First-principles data

WC-type TaC in P-6m2 | r2SCAN | crystal density: 13.87 g/cm^3 | cohesive energy per atom: 8.01 eV atom⁻¹ | DOS at EF: 0.38 per eV per atom; vs experiment: TaC (cubic, Fm-3m): cohesive energy 8.51 eV per atom (atomization energy from thermochemical data at 298 K); TaC (face-centred cubic, Fm-3m): density 14.3 g/cm³
Ni8Zn6SnGe in C2/m | r2SCAN | crystal density: 9.00 g/cm^3 | decomposition energy (negative if stable): 43 meV atom⁻¹ | cohesive energy per atom: 3.53 eV atom⁻¹ | DOS at EF: 0.43 per eV per atom